Crystal & Symmetry & Theory & Result \\
\hline
Ni2CuSi4 & R-3m & r2SCAN, with independent particles & optical constant k of the film at 193 nm 2.57; n_film(193 nm) 1.64 \\
Hf2SnSb3 & P-4m2 & r2SCAN+rVV10, with independent particles & optical constant k of the film at 193 nm 2.78; n_film(193 nm) 1.19 \\
Y3VO6 & R-3 & r2SCAN with the gap of HSE06, with independent particles & optical constant k of the film at 193 nm 0.20; n_film(193 nm) 2.22 \\
Ag2Au3Ga & C2/c & r2SCAN, with independent particles & optical constant k of the film at 193 nm 1.39; n_film(193 nm) 1.40 \\
Ba2Sn2Bi & Cmmm & r2SCAN+rVV10, with independent particles & optical constant k of the film at 193 nm 1.91; n_film(193 nm) 1.04 \\
La3TiO & Pm-3m & r2SCAN, with independent particles & optical constant k of the film at 193 nm 1.23; n_film(193 nm) 1.12 \\
In5Te & Cm & r2SCAN, with independent particles & optical constant k of the film at 193 nm 1.77; n_film(193 nm) 0.52 \\
Ba3IrO5 & Immm & r2SCAN, with independent particles & optical constant k of the film at 193 nm 1.16; n_film(193 nm) 2.70 \\
MgAgBi & F-43m & r2SCAN+rVV10, with independent particles & optical constant k of the film at 193 nm 1.76; n_film(193 nm) 0.70; absorber thickness for OD = 3 at λ = 193 nm 66 nm \\
Hf3ZnO & Cmcm & r2SCAN+rVV10, with independent particles & optical constant k of the film at 193 nm 1.67; n_film(193 nm) 1.73 \\
high-temperature clinoenstatite (MgSiO3) & - & r2SCAN with the gap of HSE06, with independent particles & optical constant k of the film at 193 nm 0.00; n_film(193 nm) 1.76 \\
Ti2Nb5Mo4 & C2/m & r2SCAN, with independent particles & optical constant k of the film at 193 nm 2.92; n_film(193 nm) 0.90; absorber thickness for OD = 3 at λ = 193 nm 38 nm \\
K2NiF4-type Ba2RuO4 & I4/mmm & r2SCAN, with independent particles & optical constant k of the film at 193 nm 1.28; n_film(193 nm) 2.11 \\
InMo3Se3 & P63/m & r2SCAN+rVV10, with independent particles & optical constant k of the film at 193 nm 2.39; n_film(193 nm) 1.21 \\
LiPrSb & P4/nmm & r2SCAN, with independent particles & optical constant k of the film at 193 nm 1.95; n_film(193 nm) 1.21; absorber thickness for OD = 3 at λ = 193 nm 57 nm \\
Mg5Ru & C2/m & r2SCAN, with independent particles & optical constant k of the film at 193 nm 1.69; n_film(193 nm) 0.57; absorber thickness for OD = 3 at λ = 193 nm 70 nm \\
Ho2V2C3 & C2/m & r2SCAN, with independent particles & optical constant k of the film at 193 nm 1.86; n_film(193 nm) 1.62; absorber thickness for OD = 3 at λ = 193 nm 58 nm \\
M-type GdTaO4 & C2/c & r2SCAN with the gap of HSE06, with independent particles & optical constant k of the film at 193 nm 0.48; n_film(193 nm) 2.94 \\
Ti3IrO & Cmcm & r2SCAN, with independent particles & optical constant k of the film at 193 nm 2.20; n_film(193 nm) 1.21; absorber thickness for OD = 3 at λ = 193 nm 50 nm \\
AsTeS3 & P21/m & r2SCAN+rVV10, with independent particles & optical constant k of the film at 193 nm 1.69; n_film(193 nm) 1.63 \\
Mn5Co2 & R-3m & r2SCAN, with independent particles & optical constant k of the film at 193 nm 1.88; n_film(193 nm) 1.14; absorber thickness for OD = 3 at λ = 193 nm 59 nm \\
CoGa4 & R-3m & r2SCAN, with independent particles & optical constant k of the film at 193 nm 2.09; n_film(193 nm) 0.94 \\
TaSn2 & Fddd & r2SCAN, with independent particles & optical constant k of the film at 193 nm 2.90; n_film(193 nm) 1.21 \\
Cd11In & I41/amd & r2SCAN, with independent particles & optical constant k of the film at 193 nm 1.37; n_film(193 nm) 0.17 \\